compound, symmetry, method, remark, Frohlich binding (hole) [meV], Frohlich binding (electron) [meV]
Rb6AlSb3, No. 11, r²SCAN, "The slope is steeper than 3 meV/K, far beyond any that we have tested, so it's doubtful; By 300 K the gap moves by over half of itself, which is too much for a theory of second order", 38, 15
ZnIr2S4, No. 227, r²SCAN, -, 6, 3
Cu2O, Pn-3m, r²SCAN, -, 11, 10
silica (SiO2), No. 122, r²SCAN, -, 494, 181